Simulation summary

an isolated pair of neutral B and Cu atoms, lowest electronic state found, spin-unrestricted | scalar-relativistic LDA (remark: unlike r2SCAN's) | 2M_S at R = 1.2 Å 0.00 | 2M_S at R = 1.3 Å 0.00 | 2M_S at R = 1.4 Å 0.00
F + Mg system (two neutral atoms in free space), most stable electronic state found within the spin-unrestricted approach | scalar-relativistic PBE0 (remark: unlike r2SCAN's) | 2M_S at R = 0.4 Å 1
Ti + Br system (two neutral atoms in free space), most stable electronic state found within the spin-unrestricted approach | scalar-relativistic r2SCAN | 2M_S at R = 0.25 Å 1 | 2M_S at R = 0.3 Å 1 | 2M_S at R = 0.35 Å 1 | 2M_S at R = 0.4 Å 1 | 2M_S at R = 0.45 Å 1 | 2M_S at R = 0.5 Å 1
Ir + Pb system (two neutral atoms in free space), most stable electronic state found within the spin-unrestricted approach | scalar-relativistic CCSD(T) (remark: unlike r2SCAN's) | 2M_S at R = 0.45 Å 3